SrAg2Se2 [I4/mmm] / RPA@r²SCAN / formation energy per atom -0.94 eV/atom
ordered GaInTe<sub>0.5</sub>S<sub>1.5</sub>Se [P1, No. 1] / revTPSS (remark: doubtful: it includes the strain energy of another functional's geometry) / formation energy per atom -0.50 eV/atom
W<sub>4</sub>Cu [I4/m, No. 87] / PET-OMAD-S (machine-learned potential) / formation energy per atom 0.29 eV/atom
Mo<sub>3</sub>Cu [P2/m, No. 10] / AM05 (remark: doubtful: it includes the strain energy of another functional's geometry) / formation energy per atom 0.23 eV/atom